Computed values

| formula | space group | case | method | remark | result |
|---|---|---|---|---|---|
| triclinic In$_{10}$Sb$_3$PAs$_6$ | P1, no. 1 | - | PET-MAD-S 1.6 (machine-learned potential) | - | bulk elastic modulus 52 GPa |
| rhombohedral Y$_2$TeO$_6$ | R$\bar{3}$, no. 148 | (10$\bar{1}$1) facet, 4.9 Å thick film | PBEsol | - | mean nearest-neighbour (NN) spacing 1.967 Å; extent of the slab's atomic coordinates along the surface normal 3.397 Å; shortest interatomic distance 1.888 Å |
| Nb2C | P-3m1 | (10-10) surface, 5.4 Å film | PBEsol | doubtful: it includes the strain energy of another functional's geometry | surface energy γ 3.33 J/m² |
| Cs2RbTaO8 | I-42m | As substituting for O (7-fold site), 1 in 16 | SevenNet-0+D3(BJ) (machine-learned potential) | - | substitutional energy 1.94 eV |
| orthorhombic Ti$_2$IrCo$_2$Al | Amm2, no. 38 | - | PET-OMat-S (machine-learned potential) | - | isotropic shear modulus μ (Hill approximation) 71.84 GPa; modulus of elasticity (Hill average) 189.6 GPa |
| tetragonal MgTe$_3$ | P$\bar{4}$2$_1$m, no. 113 | (100) facet, 3.9 Å thick film | PET-OMat-S (machine-learned potential) | - | surface energy γ 0.20 J/m² |
| rhombohedral HgZnSeTe | R3m, no. 160 | (11$\bar{2}$0) facet, 6.5 Å thick film | HSEsol | - | calculated E$_g$ (direct) 1.740 eV |
| monoclinic ZnPTe$_3$ | C2/m, no. 12 | 2D slab, 2-layer slab | optB88-vdW | - | electron affinity 4.70 eV |